Computed values

Crystal & Space group & System & Theory & Remark & Result & experiment \\
\hline
GeSe$_2$ (germanium diselenide) & #43 & - & HSE06@PBE & - & calculated min. direct gap 2.257 eV & GeSe2 (P21/c): band gap 2.5 eV (crystalline) \\
CuGaO$_2$ (copper gallium oxide) & #156 & +0.5% isotropic strain within the (0001) plane & PBE+D3(BJ) & - & net spin moment 0.0 μB/atom & - \\
FeB-type hafnium monosilicide & #62 & +2.4% isotropic strain within the (100) plane & PBEsol & doubtful & E(ε) − E(0) 16.57 meV atom⁻¹ & - \\
Mg$_7$PbSe$_6$Te$_2$ & #38 & +2.4% [001] uniaxial strain & HSE06@PBE & - & calculated band gap E$_g$ 2.4 eV & - \\
LiAlF$_4$ (lithium tetrafluoroaluminate) & #65 & - & HSE06@PBE & - & calculated min. direct gap 9.946 eV & - \\
Cu$_2$SSe & #156 & uniaxial ε_[11$\bar{2}$0] = -1.5%, ε$_⊥$ = 0 & LDA & - & density of states N(E) averaged over approximately E$_F$ ± 0.4 eV 0.321 states/eV per atom & - \\
RuFeCoSi & F-43m & - & MACE-MPA-0 (machine-learned potential) & - & Voigt–Reuss–Hill shear modulus 99.42 GPa; Hill Young's modulus E$_H$ 262.3 GPa; elastic constant C$_{11}$ 335.6 GPa; elastic constant C$_{12}$ 194.3 GPa; elastic constant C$_{44}$ 125.0 GPa; ν$_H$ 0.319 & - \\
CdZnTi2O6 & R3 & - & PBEsol & - & calculated band gap E$_g$ 3.1 eV & - \\
Cd$_4$SeS$_3$ & #215 & - & PET-OMat-S (machine-learned potential) & - & bulk modulus B 50 GPa & - \\
AgCrSnO$_4$ & #74 & - & PBE+U & - & net spin moment 0.0 μB/atom & - \\
cubic calcium fluoride & - & -0.5% [001] uniaxial strain & PBE & - & ρ 3.099 g/cm^3; mean distance to the closest neighbouring atom 2.386 Å; shortest Ca nearest-neighbour distance 2.386 Å; longest Ca–X distance (X = first-shell neighbor) 2.386 Å; average transverse strain 0.106 % & unstrained CaF2 (fluorite, Fm-3m): density 3.2 g/cm³ \\
InGaO$_3$ & #148 & under +1.12% shear between [1$\bar{1}$00] and [11$\bar{2}$0] & LDA & - & electron effective mass m* 0.16 m₀ & - \\